PtMg<sub>2</sub>Ca [Cmcm]
functional: HSE06
near-Fermi-level density of states (DOS, window half-width ≈ 0.2 eV): 0.415 states/eV per atom